Simulation summary

TaVCN [R3m, rhombohedral] was studied in WC, where its D(E) averaged from about 0.2 eV below to about 0.2 eV above EF equals 0.428 states/eV per atom and its mean Fermi speed equals 4.662 10⁵ m/s.
Pt2Pd3RuSi3 [Pm, monoclinic] was studied in PBEsol, where its D(E) averaged from about 0.2 eV below to about 0.2 eV above EF equals 0.409 states/eV per atom.
W2Mo [P-3m1, trigonal] ((0001)-plane biaxial strain: -0.75%) was studied in PBE, where its D(E) averaged from about 0.2 eV below to about 0.2 eV above EF equals 0.492 states/eV per atom and its mean Fermi speed equals 8.008 10⁵ m/s.
PdNiGeSi [Pm, monoclinic] was studied in PBE, where its D(E) averaged from about 0.2 eV below to about 0.2 eV above EF equals 0.298 states/eV per atom.
SbBN2 [R3m, rhombohedral] was studied in r2SCAN, where its D(E) averaged from about 0.2 eV below to about 0.2 eV above EF equals 0.218 states/eV per atom and its mean Fermi speed equals 5.150 10⁵ m/s.
β-brass (CuZn) [Pm-3m] was studied in PBEsol, where its D(E) averaged from about 0.2 eV below to about 0.2 eV above EF equals 0.244 states/eV per atom, its mean Fermi speed equals 13.53 10⁵ m/s and its relative energy E_rel vs. the CuPt-type polymorph equals -36.52 meV atom⁻¹.
Within rSCAN, GaBNSb [P3m1, trigonal] is found to have a D(E) averaged from about 0.2 eV below to about 0.2 eV above EF of 0.105 states/eV per atom.
Nb7Mo [Pm-3, cubic] was studied in TPSS, where its D(E) averaged from about 0.2 eV below to about 0.2 eV above EF equals 1.336 states/eV per atom.
Within LDA, MnAu [Pm-3m] (remark: not the ground state) is found to have a D(E) averaged from about 0.2 eV below to about 0.2 eV above EF of 0.785 states/eV per atom, a mean Fermi speed of 5.058 10⁵ m/s, a spin polarisation near the Fermi level of -56.32 % and a maximum site-projected spin moment of 3.580 Bohr magnetons. As measured, MnAu (phase not stated) has an ordered moment of 4.6 μB (for Mn, neutron diffraction).
Ru5GeSi4 [R-3m] (+2.4% shear strain between [1-100] and [11-20]) was studied in PBEsol, where its D(E) averaged from about 0.2 eV below to about 0.2 eV above EF equals 0.144 states/eV per atom, its elastic strain energy equals 2.520 meV atom⁻¹ and its shear stress τ equals 2.694 GPa.
MnVCS [P3m1, trigonal] ((0001)-plane biaxial strain: -1.2%) was studied in PBEsol, where its D(E) averaged from about 0.2 eV below to about 0.2 eV above EF equals 0.692 states/eV per atom, its spin polarisation near the Fermi level equals 17.23 %, its maximum site-projected spin moment equals 1.919 Bohr magnetons, its elastic strain energy equals 3.908 meV atom⁻¹ and its mean in-plane stress σ∥ (positive = tensile) equals -4.744 GPa.
Within RPBE, NbCrSe2 [P-6m2] (+2% biaxial strain in the (10-10) plane, other dimensions held) (remark: not the ground state) is found to have a D(E) averaged from about 0.2 eV below to about 0.2 eV above EF of 0.419 states/eV per atom, a mean Fermi speed of 3.185 10⁵ m/s, a spin polarisation near the Fermi level of 35.93 % and a maximum site-projected spin moment of 3.787 Bohr magnetons.
InNaO [P4/mmm, tetragonal] ((001)-plane biaxial strain: -1%) was studied in rev-vdW-DF2, where its D(E) averaged from about 0.2 eV below to about 0.2 eV above EF equals 0.228 states/eV per atom, its mean Fermi speed equals 5.703 10⁵ m/s, its elastic strain energy equals 1.053 meV atom⁻¹ and its mean in-plane stress σ∥ (positive = tensile) equals -0.987 GPa.
Within r2SCAN, WNb2 [P-3m1, trigonal] ((0001)-plane biaxial strain: +1%) is found to have a D(E) averaged from about 0.2 eV below to about 0.2 eV above EF of 0.883 states/eV per atom, an elastic strain energy of 1.444 meV atom⁻¹ and a mean in-plane stress σ∥ (positive = tensile) of 1.555 GPa.
A sheet of TaSe2 (on the lattice of MoSe2) was studied in rev-vdW-DF2, where its D(E) averaged from about 0.2 eV below to about 0.2 eV above EF equals 0.902 states/eV per atom.
Within PBE, Fe3Ni4Pt [I4/mmm, tetragonal] is found to have a D(E) averaged from about 0.2 eV below to about 0.2 eV above EF of 0.655 states/eV per atom, a spin polarisation near the Fermi level of -54.57 % and a maximum site-projected spin moment of 2.963 Bohr magnetons.